Sc2TlP in R-3m; r2SCAN (remark: without scattering by electrons; metallic, and in good metals electrons carry most of the heat; the lattice part leaves out scattering by electrons, so may be too high); lattice thermal conductivity κ_a at room temperature from r2SCAN BTE calculations 3.75 W/m-K; lattice thermal conductivity along the b axis at room temperature (BTE, r2SCAN) 3.75 W/m-K; c-axis lattice thermal conductivity at room temperature from the Boltzmann transport equation with r2SCAN 4.62 W/m-K; isotope-pure κ_ph at room temperature, averaged over directions (BTE, r2SCAN) 4.04 W/m-K; largest eigenvalue of κ_lat (r2SCAN, phonon BTE, T = 300 K) 4.62 W/m-K
Sr3Ge2O7 in I4/mmm; r2SCAN+rVV10; lattice thermal conductivity κ_a at room temperature from r2SCAN BTE calculations 9.99 W/m-K; lattice thermal conductivity along the b axis at room temperature (BTE, r2SCAN) 9.99 W/m-K; c-axis lattice thermal conductivity at room temperature from the Boltzmann transport equation with r2SCAN 5.64 W/m-K; Λ at κ_cum/κ_L = 0.5 (r2SCAN phonon BTE, 300 K) 33.3 nm; isotope-pure κ_ph at room temperature, averaged over directions (BTE, r2SCAN) 8.59 W/m-K; 4-phonon to total scattering rate ratio for heat-carrying modes (phonon BTE, r2SCAN, 300 K) 5.0 %